Computed values

According to HSE06, Pt₁₀SnPb in Pmmm, No. 47 has a calculated band gap of 0.00 eV.

At the LDA level, Be₂Mg₃Se₂Te₃ in R3m, No. 160 (+2% biaxial strain in the (0001) plane) shows a calculated band gap of 1.42 eV.

According to HSE06+D3, C₃H₅N₉ in P1̄, No. 2 has a calculated band gap of 4.63 eV.

According to PBEsol, Cd₂Sn₂PSb₃ in C2, No. 5 (+1.2% biaxial strain in the (001) plane) has a calculated band gap of 0.00 eV.

At the mTASK level, YInTeSe in R3m, No. 160 shows a calculated band gap of 1.06 eV.

According to HSE06, LiCd2AlTe4 in I-42m has a calculated band gap of 2.39 eV.

According to DD-r2SCANH, wurtzite CdSe in P63mc (-1.2% uniaxial strain along [1-100]) has a calculated band gap of 1.89 eV. As measured, unstrained CdSe (P63mc) has a band gap of 1.74 eV (300 K).

At the HSE06 level, Ac₂SeTeF₂ in P3̄m1, No. 164 shows a calculated band gap of 2.27 eV.

According to vdW-DF2, Cs₂LiVI₆ in P3̄m1, No. 164 (+2% uniaxial strain along [0001]) has a calculated band gap of 0.00 eV.

At the r2SCAN level, CoGe₄ in P3₁21, No. 152 shows a calculated band gap of 0.00 eV.

At the PBEsol level, Na3NO3Se in R3c shows a calculated band gap of 2.51 eV.

At the HSE06 level, Hf₃ZrNi₄Ga₂Sb₂ in C2, No. 5 (+2.4% uniaxial strain along [001]) shows a calculated band gap of 0.56 eV.

At the PBEsol level, CrV2MoO6 in R3 (-1.6% biaxial strain in the (0001) plane) shows a calculated band gap of 0.00 eV.

According to mBEEF, Cu₂O (red copper oxide) in Imma, No. 74 (+1% biaxial strain in the (010) plane) has a calculated band gap of 0.17 eV. In experiments on unstrained Cu2O (phase not stated), the band gap is 2.1 eV (low temperature, from exciton series, optical absorption).

According to HSE06, Li₂CdSiTe₄ in I4̄2m, No. 121 has a calculated band gap of 2.12 eV.

According to vdW-DF-cx, CoGaGe in Pnma, No. 62 (-2.25% biaxial strain in the (001) plane, other dimensions held) has a calculated band gap of 0.00 eV.